{"formula": "coincidence interface of Ir(111) with N-terminated wurtzite AlN(000-1)", "case": "periodic interface cell with 4:3 surface cells, 30° between the lattices, AlN strain 1% × 1%", "xc": "RPBE", "remark": "not checked against measurements; an idealized interface; its electronic or magnetic state is unsure", "work of separation between the interfacial Ir layer and the rest of the Ir [J/m^2]": 4.22}
{"formula": "coincidence interface of Ir(111) with bcc Ta(110)", "case": "domain matching at 6:5 surface unit cells, 19.5° twist, Ta carrying strains of 0.8% and -1.3%", "xc": "r²SCAN+rVV10", "remark": "not checked against measurements; an idealized interface", "work of separation between the interfacial Ir layer and the rest of the Ir [J/m^2]": 4.54}
{"formula": "coincidence interface of Ir(111) with Al-terminated α-Al2O3(0001)", "case": "periodic interface cell with 3:1 surface cells, 30° between the lattices, Al2O3 strain -1.1% × -1.1%", "xc": "DFT (PBEsol)", "remark": "not checked against measurements; an idealized interface", "work of separation between the interfacial Ir layer and the rest of the Ir [J/m^2]": 5.52}